Simulation summary

Formula; Symmetry; Case; Method; Remark; Result
Rb2PbZnF6; Fm-3m; at 5 GPa; r2SCAN+rVV10; -; calculated bandgap energy 4.40 eV
CrCdAlF6; P312; -; DFT-PBEsol; doubtful: it relaxed to a cell whose proportions differ from the given one's by over 8%; V/N 14.6 Å3/atom
Na₂TlSbSe₄; #121; -; DFT-HSE06; -; heat of formation -0.67 eV per atom
Ba₂LaBiO₆; #12; [010] axis strained uniaxially by -4.5%; DFT-HSE06; -; "longest La bond length in the first coordination shell 2.400 Å; average strain perpendicular to the loading direction 1.334 %"
NaZnSb; #187; -; DFT-HSE06; -; "D_calc 4.172 g/cm^3; ⟨d_NN⟩ 2.899 Å; length of lattice vector a 4.470 Å; c lattice constant 4.834 Å; avg. NN distance at the Na site (12 neighbors) 3.536 Å"
Au2ZnGeS4; I-42m; -; PET-MAD-S 1.6 (machine-learned potential); -; V/N 21.0 Å3/atom
beta-BaHfP₂O₈; -; +1.5% biaxial strain parallel to (0001), zero out-of-plane strain; DFT-r2SCAN; -; "elastic strain energy 5.314 meV atom⁻¹; mean biaxial stress (tension positive) 3.671 GPa"
Ag₂CuAl₄; #123; -; PET-MAD-S 1.6 (machine-learned potential); without LO-TO splitting; highest phonon wavenumber at q = 0 (without LO–TO splitting) 290 1/cm
ZnSiN2; R3m; -; MACE-MPA-0 (machine-learned potential); -; V/N 10.9 Å3/atom
AgCu₂AsTe₄; #121; -; DFT-PBEsol; -; "elastic stiffness constant C33 68.54 GPa; elastic stiffness constant C44 23.46 GPa; Poisson's ratio from the Hill-averaged bulk and shear moduli 0.359; v_L (polycrystal) 3.579 km s⁻¹; transverse acoustic velocity v_T in polycrystalline form 1.679 km s⁻¹; Debye temperature (elastic) 187.1 K"
Ga₈Sb₅As₃; #119; -; PET-MAD-S 1.6+D3(BJ) (machine-learned potential); -; V/N 26.1 Å3/atom
Pt₂Ga₂Al; #164; -; DFT-r2SCAN; -; "density of states within about 0.2 eV of the Fermi energy 0.174 states/eV per atom; unscreened plasma energy averaged over polarisation directions 5.614 eV; unscreened plasma energy in the basal plane 5.997 eV; Drude ħω_p (c-axis component) 4.757 eV; orientation-averaged ρλ product 16.65 10⁻¹⁶ Ω m²; (ρλ)_ab 14.58 10⁻¹⁶ Ω m²"